Simulation summary

Crystal  Functional  Remark  Index of refraction (n) for 633 nm light
amorphous ZnO–In2O3–Ga2O3–SiO2 (56.4 mol% ZnO, 12.3 mol% In2O3, 10.4 mol% Ga2O3, 20.9 mol% SiO2)  r2SCAN with HSE06's shift  a learned potential made the glass  1.886
amorphous Si30N37O6H27 (at.%, 2.627 g/cm3)  r2SCAN with HSE06's shift  a learned potential made the glass; this method failed a lab check: refractive index  1.956
amorphous B64N36 (at.%, 2.437 g/cm3)  r2SCAN with HSE06's shift  a learned potential made the glass; this method failed a lab check: refractive index  2.522
amorphous SnO2–Al2O3–ZnO (76.4 mol% SnO2, 12.4 mol% Al2O3, 11.2 mol% ZnO)  r2SCAN with HSE06's shift  a learned potential made the glass  1.998
amorphous In2O3-SnO2 (molar ratio 60:40)  r2SCAN with HSE06's shift  a learned potential made the glass  2.142
amorphous In2O3–MgO (85.2 mol% In2O3, 14.8 mol% MgO)  r2SCAN with HSE06's shift  a learned potential made the glass  2.129
amorphous C37H34Si29 (2.039 g/cm3)  r2SCAN with HSE06's shift  a learned potential made the glass; this method failed a lab check: refractive index  2.208
amorphous SnO2–SiO2–In2O3 (58.1 mol% SnO2, 30.2 mol% SiO2, 11.7 mol% In2O3)  r2SCAN with HSE06's shift  a learned potential made the glass  1.907
amorphous SiO2–P2O5–La2O3–CaO (66.7 mol% SiO2, 13.9 mol% P2O5, 7.3 mol% La2O3, 12.1 mol% CaO)  r2SCAN with HSE06's shift  a learned potential made the glass  1.574
amorphous In2O3–SnO2–MgO (48.1 mol% In2O3, 40 mol% SnO2, 11.9 mol% MgO)  r2SCAN with HSE06's shift  a learned potential made the glass  2.073
amorphous ZnO-In2O3-Ga2O3 (molar ratio 80.2:12:7.8)  r2SCAN with HSE06's shift  a learned potential made the glass  2.080
amorphous Sn58Mg30Zn12 oxide  r2SCAN with HSE06's shift  a learned potential made the glass  1.967
amorphous In2O3-SnO2-Ga2O3 (molar ratio 66.4:23:10.6)  r2SCAN with HSE06's shift  a learned potential made the glass  2.106
amorphous ZnO–Ga2O3 (83 mol% ZnO, 17 mol% Ga2O3)  r2SCAN with HSE06's shift  a learned potential made the glass  1.983
amorphous In57Ge26Sn17 oxide  r2SCAN with HSE06's shift  a learned potential made the glass  2.020
amorphous SnO2–In2O3–HfO2 (75.1 mol% SnO2, 10.5 mol% In2O3, 14.4 mol% HfO2)  r2SCAN with HSE06's shift  a learned potential made the glass  2.079
amorphous ZnO–Ga2O3 (68.4 mol% ZnO, 31.6 mol% Ga2O3)  r2SCAN with HSE06's shift  a learned potential made the glass  1.935
amorphous In2O3-SnO2-ZnO (molar ratio 22.7:41.7:35.6)  r2SCAN with HSE06's shift  a learned potential made the glass  2.115
amorphous SiO2–Y2O3–La2O3 (69.3 mol% SiO2, 19.6 mol% Y2O3, 11.1 mol% La2O3)  r2SCAN with HSE06's shift  a learned potential made the glass  1.753
amorphous In2O3–MgO–SnO2 (37 mol% In2O3, 41.1 mol% MgO, 21.9 mol% SnO2)  r2SCAN with HSE06's shift  a learned potential made the glass  2.027
amorphous ZnO–In2O3–WO3 (70.6 mol% ZnO, 17.6 mol% In2O3, 11.8 mol% WO3)  r2SCAN with HSE06's shift  a learned potential made the glass  2.095
amorphous ZnO–In2O3–WO3 (61 mol% ZnO, 22 mol% In2O3, 17.1 mol% WO3)  r2SCAN with HSE06's shift  a learned potential made the glass  2.065
amorphous H26N31Si43 (1.986 g/cm3)  r2SCAN with HSE06's shift  a learned potential made the glass; this method failed a lab check: refractive index  2.283
amorphous In65Zn35 oxide  r2SCAN with HSE06's shift  a learned potential made the glass  2.165